Al2RhRu2Mo (P4mm) by GGA-PBEsol => energy of formation -0.53 eV per atom
VLi3Te4 (P-43m) by r2SCAN+SOC (remark: doubtful) => hole mass (harmonic mean over directions) 1.215 m_e